[DFT (r2SCAN)] RhRuO4 (space group I41md): net magnetization = 0.0 μ_B/atom
[DFT (r2SCAN)] Fe₄Al₁₃ (space group No. 12): net magnetization = 0.0 μ_B/atom
[DFT (r2SCAN)] Li₂YPuO₆ (space group No. 148): net magnetization = 0.0 μ_B/atom
[r²SCAN+rVV10] Cs₃AcPu₂Se₆ (space group No. 12): net magnetization = 0.0 μ_B/atom
[r²SCAN+rVV10] Eu₄BiI₅ (space group No. 12): net magnetization = 0.0 μ_B/atom
[DFT (r2SCAN)] EuMgRuH₆ (space group No. 216): net magnetization = 0.8 μ_B/atom
[DFT (r2SCAN)] Mn2Ni4GaAl (space group P4/mmm): net magnetization = 1.2 μ_B/atom
[DFT (r2SCAN)] Ti₅PdZn₆ (space group No. 71): net magnetization = 0.1 μ_B/atom
[DFT (r2SCAN)] CrCoNi (space group No. 44): net magnetization = 0.0 μ_B/atom
[r²SCAN+U] Rb₂K₃PuO₆ (space group No. 12): net magnetization = 0.1 μ_B/atom
[r²SCAN+U] AgCu2SiF8 (space group P-1): net magnetization = 0.1 μ_B/atom
[r²SCAN+rVV10] RbAuUSe₂S (space group No. 12): net magnetization = 0.0 μ_B/atom
[DFT (r2SCAN)] Zr₃PdAl₃Si₂ (space group No. 189): net magnetization = 0.1 μ_B/atom
[DFT (r2SCAN)] Pu3Ir4P4 (space group Immm): net magnetization = 0.5 μ_B/atom
[DFT (r2SCAN)] Ba₃CaIrO₆ (space group No. 167): net magnetization = 0.1 μ_B/atom
[r²SCAN+rVV10] Tl₃Sc₂USe₆ (space group No. 12): net magnetization = 0.0 μ_B/atom